DFT results

cesium mercury beryllium fluoride (CsHgBeF6) (C2); r2SCAN with spin–orbit coupling; orbital moment of Hg with magnetisation in the [0.58 0 1] direction: 0.033 μ_B; orbital moment of Hg with magnetisation in the [1 0 −0.43] direction: 0.124 μ_B
MnFeIrSi (F-43m); r²SCAN; electronic DOS at the Fermi energy: 0.42 per eV per atom
potassium strontium niobium chloride (K2SrNb6Cl18) (R-3); r²SCAN; elastic stiffness constant C11: 41.8 GPa; elastic stiffness constant C12: 13.8 GPa; elastic stiffness constant C13: 14.2 GPa; elastic stiffness constant C33: 45.1 GPa; elastic stiffness constant C44: 13.8 GPa; elastic stiffness constant C14: -2.5 GPa
BaRuIn2Ga (P4/mmm); r²SCAN; spectral width of the indefinite-permittivity range: 0.00 eV; ⟨ε_2^inter⟩ (800–2500 nm): 7.7